According to r²SCAN, PdCu4 (Immm) has a lattice constant a of 2.670 Å, a lattice constant b of 3.488 Å, a lattice constant c of 13.11 Å, a density of 9.812 g/cm³ and a mean distance to the nearest neighbour of 2.526 Å. According to HSE06+D3, beta-InSe (P63/mmc) (at 1 GPa) has a volume of 28.9 Å³/atom. According to SCAN, scheelite-type CaWO4 (+6.75% shear strain between [110] and [001]) has a calculated smallest direct gap of 4.521 eV. At the SevenNet-l3i5 (machine-learned potential) level, Be2Si2NAs3 (C2) shows an energy of formation of -0.32 eV/atom.